{"compound": "Sc2Co3Ge", "space_group": "P63/mmc", "method": "PBEsol", "calculated band gap [eV]": 0.00}
{"compound": "TiPt3", "space_group": "I4/mmm", "system": "(100) surface, 5.8 Å film", "method": "r2SCAN", "DOS within ~0.2 eV of E_F [states/eV per atom]": 1.028}
{"compound": "Zr2PtPdGa2", "space_group": "P-6m2", "system": "(11-20) surface, 6.7 Å film", "method": "HSE06", "remark": "doubtful: it includes the strain energy of another functional's geometry", "specific surface energy [J/m^2]": 1.95}
{"compound": "vanadium molybdenum germanide (V3MoGe8)", "space_group": "Immm, orthorhombic", "method": "PBEsol", "DOS within ~0.4 eV of E_F [states/eV per atom]": 0.427, "MoGe2–VGe2 mixing energy (I4/mmm endmembers as reference) [meV atom⁻¹]": -2.752}
{"compound": "TeO3", "space_group": "R-3c", "method": "PBEsol", "strong-absorption edge at α = 10 × 10⁴ cm⁻¹ [eV]": 2.431, "R(589 nm) [%]": 21.46, "optical constant n at 589 nm": 2.697, "imaginary refractive index (589 nm)": 0.262, "optical constant n at 193 nm": 2.000, "imaginary refractive index (193 nm)": 0.461}
{"compound": "Ti3Ni4", "space_group": "R-3", "system": "Ta substituting for Ti, 1 in 12", "method": "HSE06", "remark": "doubtful: it includes the strain energy of another functional's geometry", "energy of substitution [eV]": 0.45}
{"compound": "strontium zinc platinum oxide (Sr3ZnPtO6)", "space_group": "R-3c, rhombohedral", "system": "Rh_Pt, 1 in every 4 substituted", "method": "LDA", "total spin magnetic moment of the cell [Bohr magnetons]": 1, "largest local magnetic moment (spin contribution) [Bohr magnetons]": 0.477}
{"compound": "Mg3GeSi4N8", "space_group": "C2, monoclinic", "system": "neutral Vac_Si (site 2 of 3), relative to the pure elements, supercell of 32 atoms", "method": "r2SCAN+D3(BJ)", "remark": "doubtful: it includes the strain energy of another functional's geometry", "ΔE_f [eV]": 5.02}
{"compound": "Ir2Co3Ag", "space_group": "P3m1", "system": "(11-20) surface, 4.0 Å film", "method": "HSE06", "calculated band gap [eV]": 0.00}
{"compound": "Mo2CrWMn2Al2", "space_group": "P-4m2", "method": "LDA", "DOS within ~0.4 eV of E_F [states/eV per atom]": 1.037, "degree of spin polarisation around E_F [%]": -7.98, "largest local magnetic moment (spin contribution) [Bohr magnetons]": 1.218}
{"compound": "calcium lanthanum bismuth oxide (Ca2LaBiO6)", "space_group": "R-3, rhombohedral", "method": "HSE06", "calculated band gap [eV]": 4.06}
{"compound": "CaMg6Cu6 intermetallic", "space_group": "P6/mmm, hexagonal", "method": "PBEsol", "DOS within ~0.4 eV of E_F [states/eV per atom]": 0.425}
{"compound": "iron silicide (Fe11Si5)", "space_group": "Pm-3m, cubic", "system": "Ge_Fe (next to 8 Fe), 1 in every 22 substituted", "method": "SevenNet-l3i5 (machine-learned potential)", "energy of substitution [eV]": 0.32}
{"compound": "HfPd8Al2 intermetallic", "space_group": "Immm, orthorhombic", "method": "SOGGA", "remark": "doubtful: it includes the strain energy of another functional's geometry", "enthalpy of formation [eV per atom]": -0.71}
{"compound": "scandium platinum selenide (Sc6PtSe2)", "space_group": "P-62m, hexagonal", "method": "r2SCAN", "DOS within ~0.4 eV of E_F [states/eV per atom]": 0.977, "elastic stiffness coefficient c11 [GPa]": 74.56, "elastic stiffness coefficient c12 [GPa]": 129.0, "elastic stiffness coefficient c13 [GPa]": 58.42, "elastic stiffness coefficient c33 [GPa]": 125.2, "elastic stiffness coefficient c44 [GPa]": 61.65}
{"compound": "Pt10Sc2SbAs", "space_group": "I4/mmm, tetragonal", "method": "HSEsol", "remark": "doubtful: the average over energy may be far from the value at the Fermi level itself, and can even change the other way", "DOS within ~0.4 eV of E_F [states/eV per atom]": 0.147}